Computed values

Compound & System & Theory & Mean nearest-neighbour (NN) spacing [Å] & Thickness t measured between outermost atomic centres [Å] & Shortest S–neighbor distance in the first coordination shell [Å] & Longest S bond length in the first coordination shell [Å] & in-plane lateral strain [%] \\
\hline
SnSSe & sheet, -1.5% uniaxial strain in its plane, at right angles to a shortest lattice vector & GGA-PBE & 2.632 & 3.085 & 2.600 & 2.626 & 0.399 \\